DFT results

With r²SCAN on r²SCAN+rVV10 geometries, we obtain for a surface P atom (bonded to H, P and 2 In; 0.4 Å below the surface's top heavy atom; one of 4 alike) of InP(100)-(2×2), ending in P dimers with one H each a P Bader charge (ground state) of 0.07 e and a final-state Bader charge of P, including the core-hole charge of -0.46 e.
With r²SCAN on r²SCAN+rVV10 geometries, we obtain for a P atom (bonded to 3 O and C) of intact adsorbed BuPO3H2 on amorphous SiO2 after drying, with 1.4 free OH/nm² and exposed, strained Si centers (θ = 0.69 nm⁻²) (remark: one small patch, and a learned potential made the glass; the surface is metastable, as it has a lower form; at best metastable, as a reacted form is lower) a P Bader charge (ground state) of 3.47 e, a final-state Bader charge of P, including the core-hole charge of 2.74 e and a number of electrons gained by the adsorbate on core-hole formation from Bader analysis, which overestimates the charge transfer of 0.12.